Simulation summary

amorphous SiO2 surface with an OH density of 4.1 nm⁻², reaction O-[C3H9Si]* + HfCp(OMe)3 → O-Hf(C5H5)(OMe)2* + [C3H9Si]OMe (HfCp(OMe)3 = (cyclopentadienyl)trimethoxohafnium) at a full inhibitor layer of (dimethylamino)trimethylsilane (bound by SiMe3(NMe2) + H* → SiC3H9* + C2H7N; 2.8 per nm²), less one molecule per cell,, 1.45 nm² periodic slab model by ωB97M-V//r²SCAN+rVV10 (remark: not checked against measurements; an unconfirmed saddle; one patch of a glass that a learned potential made; the slab has a lower form) -> transition-state energy (relative to the separated reactants) 0.73 eV, activation barrier (from the adsorbed state) 1.57 eV